DFT results

[HSE06+D3(BJ)//r²SCAN+rVV10] Ir4 cluster adsorbed on the clean (001) surface of monoclinic WO3, no reaction with the surface (remark: the same calculation in r2SCAN+rVV10 missed its lab check; the program warned about an electronic state): E(heaped or upright) − E(flat-lying) = 0.70 eV
[r²SCAN on HSE06 geometries] AlN, (Zr_Al + Ca_Al) complex, charge +1, spin 1/2, about C1 symmetry, nucleus: Zr with 4 N at 1.99 to 2.07 Å, part of the defect, 4.73 Å from the atom with the most spin (remark: the isotropic part is numerically unsure by about 3 MHz; the isotropic part lacks core polarization; in a test radical the isotropic part was over 25% off the all-electron value): a_iso(⁹¹Zr) = 0.06 MHz
[DD-r²SCAN] monoclinic ZrO2 [#14], Se_O, oxygen site having 4 zirconium neighbours, mean distance 2.21 Å, excess of spin-up over spin-down worth 1 μB at charge +5 and 0 μB at charge +4 (remark: it has rearranged away from the named sites; one charge is never the lowest (negative U); an unsure charge correction; the host also self-traps holes; such barriers missed their lab check, and real ones can be far lower): classical hole capture barrier at charge +4 from the configuration coordinate diagram = 0.02 eV, activation barrier for capture of a hole at charge +4, Marcus model = 0.03 eV
[r²SCAN] Ni2Al3 [#164], vacancy-mediated Ge diffusion, replacing aluminum, with an aluminum-site vacancy as its partner (remark: this method missed its lab check; an upper bound): Ea for diffusion at constant cv = 0.70 eV
[r²SCAN+rVV10] amorphous SiO2 surface with 4.1 OH groups per nm², band of the antisymmetric Si-O stretch of O bonded to two Si (one mode per cell) at the reacting site after the step O-H* + SiMe3(OMe) → O-SiMe2(OMe)* + CH4, 1.5 nm² surface cell (remark: not checked against measurements; one small patch, and a learned potential made the glass; the product may have lower forms): infrared intensity per cell for polarization perpendicular to the surface = 290 km/mol
[PBEsol on rescaled r²SCAN geometries] V2N [#162], V_N–C complex, lowest-energy N site, C coordinated to 6 V (remark: not checked against measurements; the lowest interstitial has a host atom off its site, which may take a high barrier to reach; in the undisturbed crystal it would dissolve less, bind to vacancies more strongly and perhaps move faster): binding energy of interstitial carbon to the vacancy excluding ZPE (positive for attraction) = 2.08 eV, C–vacancy binding energy (relative to interstitial C, positive for attraction, with r2SCAN ZPE correction) = 2.08 eV
[HSE] GaN, Au_i, charge +2, spin 1/2, about Cs symmetry, nucleus: Ga with 4 N at 1.90 to 2.01 Å and 1 Ga at 2.73 Å, 5.69 Å from the atom with the most spin (remark: the isotropic part lacks core polarization): ⁶⁹Ga A-tensor eigenvalue of least magnitude = -4.02 MHz, gallium-69 hyperfine parameter along the principal axis of second-strongest coupling = -4.51 MHz, ⁶⁹Ga A-tensor eigenvalue of largest magnitude = -5.35 MHz
[ωB97M-V//ωB97X-D3(BJ)] gaseous Cr(C2H4)(CO)3, name: tricarbonyl(ethylene)chromium (remark: not checked against measurements; a ground state's spin is unsure): adiabatic IE = 5.89 eV
[r²SCAN] NbAs [#109], freestanding (001) thin film (t = 2.95 nm), 20 atomic planes, top and bottom surfaces differ, upper one terminated by Nb (remark: this method missed its lab check on elements' work functions; magnetic here, unlike the bulk, perhaps spuriously): (Φ_top + Φ_bottom)/2 = 4.45 eV
[ωB97X-D3(BJ)] adduct Pt(acac)2·HN(CH3)2 preceding the gas-phase protolysis to Pt(N(CH3)2)(acac) + Hacac, singlet; Hacac: acetylacetone (enol), acac: acetylacetonate: distance between the H and O atoms that become bonded in the reaction = 1.80 Å, Mayer bond order (MBO) of the H–O bond created during the reaction = 0.13
[LC-ωPBE-D3(BJ)/SMD//B3LYP-D4] the aqueous cleavage of the Ge-Ge bond of Ge(OGeH3)3-GeH3 (a cluster model of germanium under its native oxide) by HF2⁻, 3 further explicit waters, etchant at 1 mol/L, associative path (remark: this method missed its lab check; no saddle was found, so a constrained structure stands in for it): free energy of the Ge–Ge cleavage transition state TS2 at 25 °C relative to the reactants at infinite separation = 160.5 kJ mol⁻¹
[r²SCAN] amorphous In-Ga-Zn oxide (In:Ga:Zn = 3:2:1), 11 non-hydroxyl O atoms (those within 4 Å of the defect) at interstitial H (charge -1; as a hydroxyl; nearest metals Ga at 2.5 Å, Ga at 2.6 Å, Ga at 2.6 Å, In at 2.8 Å and In at 2.8 Å) (remark: not checked against measurements; a learned potential made the glass; it may ionize in a larger cell; metals trap two of the electrons, and in HSE06 such forms are almost never as stable as charge +1; includes a lasting rearrangement of the glass; without the cell's charged background, about 0.2 eV higher per unit of positive charge): average initial-state O 1s BE shift vs. the same atoms in the defect-free cell = 0.10 eV
[HSE06 ΔSCF on r²SCAN geometries] GaAs, (S_As + Mg_Ga) complex, charge 0, atom: Mg with 1 S at 2.49 Å and 3 As at 2.55 Å, part of the defect (remark: such values missed their lab check, which had only other elements; one k-point can split like atoms by about 0.3 eV; the frozen core may make Mg's shifts 10 to 20% too large): Mg 2p BE shift referenced to the magnesium-on-gallium defect with charge -1 = 0.80 eV
[HSE06 ΔSCF] a-ZrO2/a-SiO2 stack, Zr atom (bonded to 7 O at 1.96 to 2.46 Å; 2.7 Å from the defect's centre; 0.9 Å into the amorphous ZrO2 from the interface) at an O vacancy (charge +2; 2.8 Å into the amorphous ZrO2 from the interface) in a stack (remark: atoms' shifts narrowly missed their lab check; one small model of the interface; includes a wider rearrangement of the stack; atoms move off their sites): Zr 3d binding energy shift with respect to the same atom without the defect = 0.85 eV
[PBEsol ΔSCF on r²SCAN+rVV10 geometries] clean Si(111)-(2×2) adatom–rest-atom surface, C atom (in CO; bonded to O, and to 2 Si of the surface) of reacted CO (inserted into a surface Si-Si bond), adsorbed at an areal density of 0.65/nm² (remark: not checked against measurements; the real surface's full reconstruction is left out; other products may be lower; less sure, as electrons probably drifted into a level that the hole pulls down): C 1s binding energy shift relative to C bonded to O in gas-phase CO = -5.93 eV
[PBEsol on HSE06 geometries] corundum (Al2O3), (Zn_Al + F_O) complex, charge +1, spin 1/2, about C1 symmetry, nucleus: F with 2 Al at 1.89 to 1.96 Å, part of the defect, 2.72 Å from the atom with the most spin (remark: in a test radical the isotropic part was over 25% off the all-electron value): a_iso(¹⁹F) = -13.5 MHz, axial component b of the fluorine-19 hyperfine interaction (A∥ = a_iso + 2b) = 0.95 MHz